Simulation summary

1. amorphous InGaZnO4 of low density (4.75 g/cm³), O atom (neighbours Ga at 1.84 Å (which has 4 O), Ga at 1.88 Å (3 O), Ga at 1.94 Å (4 O); 2.72 Å from the defect) at an O vacancy (charge +1; the missing O was bonded to 2 In and 1 Ga; nearest metals Ga at 1.8 Å, In at 2.3 Å, In at 2.6 Å, Zn at 2.7 Å and Ga at 3.1 Å): HSE06 on r²SCAN geometries (remark: a learned potential made the glass; this form is never the stable one in HSE06) s-orbital spin population in the atom's PAW sphere 0.007 electrons, p-projected spin density integrated over the atomic PAW sphere 0.051 electrons